1. Cl3 Cr1 Rb1(100) (space group C2/c, No. 15), t<sub>film</sub> = 12.0 Å: HSE06 hybrid DFT (remark: not the ground state) computed band gap 3.3 eV
2. MnAu8Cu2, (110) film, about 8 Å thick (on the ordered crystal's own axes), with Hg for the outermost Au: BEEF-vdW density of states within about 0.2 eV of the Fermi level 0.394 states/eV per atom, largest spin moment on one atom 4.062 μB
3. Co3 Ni2 Si9 Zn1 (space group C2, No. 5), pair in the middle configuration: DFT (PBEsol) (remark: doubtful: the cell, or its vacuum, may be too small for this result) interaction energy of the pair (negative for attraction) 0.187 eV
4. In1 Mg2 Ru1 (space group P6<sub>3</sub>/mmc, No. 194): r2SCAN+rVV10 density of states within about 0.4 eV of the Fermi level 0.503 states/eV per atom